Within r2SCAN+rVV10 and r2SCAN, AgInAl<sub>4</sub>Te<sub>8</sub> (C2, monoclinic) is found to have a hole Frohlich coupling of 0.560, a hole polaron binding of 15 meV and a mean longitudinal polar phonon of 26 meV.
Within DFT-r2SCAN, inverse perovskite lithium barium hydride (300 K) is found to have a frequency below which heat is carried in 100 nm grains (50%) of 74 cm-1 and a frequency below which heat is carried in 100 nm grains (90%) of 305 cm-1.
Conduction electrons in Nb<sub>2</sub>FePdSn<sub>2</sub> (I-42d, tetragonal) was studied in HSE06 with spin–orbit coupling, where its highest power factor over relaxation time (300 K) equals 7.8 ×10¹⁰ W/(m K² s), its highest power factor over relaxation time (600 K) equals 24 ×10¹⁰ W/(m K² s) and its highest power factor over relaxation time (900 K) equals 44 ×10¹⁰ W/(m K² s).
Within r2SCAN+U+rVV10, saltonseaite (K<sub>3</sub>NaMnCl<sub>6</sub>) (R-3c, rhombohedral) (300 K) is found to have a frequency below which heat is carried in 100 nm grains (50%) of 45 cm-1 and a frequency below which heat is carried in 100 nm grains (90%) of 129 cm-1.